Computed values

thermal ALD of Ir on Ir(100) from Ir(C2H4)2Cp, then NH3, doses: 10 Pa for 2 s then 100 Pa for 10 s, with 5 s purges; a mean-field microkinetic model on r2SCAN+rVV10//rev-vdW-DF2 (worse than guessing on published processes) (remark: this model missed its lab check; the model has no sink for the precursor's carbon, so any that stays limits growth; no sign that the precursor is stable); top of the ALD temperature window over a 50 to 400 °C sweep: 400 °C